crystal  case  theory  remark  A_iso(¹⁷⁷Hf) [MHz]  axial part (A∥ − A_iso)/2 of the ¹⁷⁷Hf hyperfine tensor [MHz]
baddeleyite-type hafnium oxide  point defect Ta_{i}, charge 0, spin 1/2, about C1 symmetry, nucleus: Hf with 7 O at 2.03 to 2.26 Å, 5.19 Å from the atom with the most spin  PBEsol on HSE06 geometries  hardly checked against measurements for such a metal; the orbital term is left out, and may be large; the isotropic part lacks core polarization  13.0  0.50